Crystal, Symmetry, Case, Functional, Remark, Result
Hf₂AgTeO₈, Cmmm, at T = 300 K, r2SCAN, -, frequency below which phonons contribute 50% of κL 73 cm-1; frequency below which phonons contribute 90% of κL 207 cm-1
CaBa₂B₆O₁₂, R3̄, at T = 300 K, r2SCAN, -, phonon thermal conductivity (κph) 2.0 W m⁻¹ K⁻¹; isotopically pure lattice thermal conductivity 2.0 W m⁻¹ K⁻¹; κ_lat (grain size 100 nm) 1.6 W m⁻¹ K⁻¹; phonon thermal diffusivity Dph 1.0 mm²/s; heat capacity at constant volume (Cv) 2.00 MJ/(m³ K); heat-capacity-weighted relative anharmonic linewidth (% of phonon frequency) 4.8
ZnYPO, R3̄m, at T = 300 K, r2SCAN, -, lattice contribution to the thermal conductivity along a within one grain of size 100 nm 5.7 W m⁻¹ K⁻¹; intragranular κ_lat along the b axis (grain size 100 nm) 5.7 W m⁻¹ K⁻¹; phonon thermal conductivity in the c direction inside one 100 nm grain 3.1 W m⁻¹ K⁻¹
CuDyBaTe₃, Cmcm, at T = 600 K, r2SCAN+rVV10, -, median group velocity of heat-carrying phonons along the direction of lowest thermal conductivity 1.3 km s⁻¹; τ_median of heat carriers along the axis of smallest κ 12 ps
YSi₃, I4/mmm, -, r2SCAN, -, root-mean-square displacement of Y along one axis at 0 K 0.040 Å; root-mean-square displacement of Si along one axis at 0 K 0.053 Å
LiSr₃Be₃B₃O₉F₄, R3m, -, r2SCAN, signs depend on the cell's orientation, piezo coefficient d15 1.0 pC/N; piezo coefficient d22 7.6 pC/N; piezo coefficient d31 0.5 pC/N; piezo coefficient d33 -3.2 pC/N
Bi₂Ca₃, P3̄m1, at T = 600 K, r2SCAN+rVV10, -, phonon thermal conductivity (κph) 0.99 W m⁻¹ K⁻¹; isotopically pure lattice thermal conductivity 0.99 W m⁻¹ K⁻¹; κ_lat (grain size 100 nm) 0.77 W m⁻¹ K⁻¹; phonon thermal diffusivity Dph 0.84 mm²/s; heat capacity at constant volume (Cv) 1.17 MJ/(m³ K); heat-capacity-weighted relative anharmonic linewidth (% of phonon frequency) 7.9
FeCO3, C2/c, at 300 K, r2SCAN+U, -, 50% thermal conductivity accumulation frequency at 100 nm grain size 119 cm-1; 90% thermal conductivity accumulation frequency at 100 nm grain size 237 cm-1
SnLi₂Se₃, Cc, -, r2SCAN+rVV10, without LO-TO splitting, highest phonon wavenumber at q = 0 (without LO–TO splitting) 391 cm-1
A15 PtTi₃, -, -, r2SCAN, -, "maximum phonon wavenumber 320 cm-1; mean phonon frequency 181 cm-1; Debye temperature from the mean lattice vibrational frequency 347 K; maximum phonon gap 0 cm-1; phonon zero-point energy EZP 33.6 meV per atom; constant-volume specific heat (Cv, 298 K) 0.275 J/(g K)"
Bi2WO4(TeO3)2, C2/c, -, r2SCAN and r2SCAN+rVV10, -, high-frequency dielectric constant ε∞ 5.33; ε_ion 18.6; optical index n 2.31; optical birefringence 0.099; normal-incidence reflectance below the band gap 0.157; αe 30.0 Å³ per formula unit
MnAl2TeO8, Cmmm, -, r2SCAN+U, -, manganese phonon band centre 356 cm-1; aluminum phonon band centre 399 cm-1; tellurium phonon band centre 268 cm-1; oxygen phonon band centre 516 cm-1